Computed values

reactant complex of the gas-phase protolysis MoH2(EtCp)2 + HI → MoH(EtCp)2I + H2, 2S+1 = 1
functional: ωB97X-D3(BJ)
S − S(separated reactants) at 298 K and 1 bar: -143.4 J/(mol K)
sum of Hirshfeld atomic charges Σq over the fragment from reactant 1: 0.10 e

monoclinic ZrO2 (space group P21/c), Al on Zr's site next to Ta on Zr's site, charge -1, spin 1/2, about C1 symmetry, nucleus: O with 3 Zr at 2.14 to 2.26 Å and 1 Ta at 2.21 Å, 2.21 Å from the atom with the most spin
functional: r²SCAN on HSE06 geometries
remark: in a test radical the isotropic part was over 25% off the all-electron value
Fermi contact hyperfine coupling a_iso of ¹⁷O: 0.10 MHz
anisotropic ¹⁷O hyperfine coupling constant b (A∥ = a + 2b): -2.12 MHz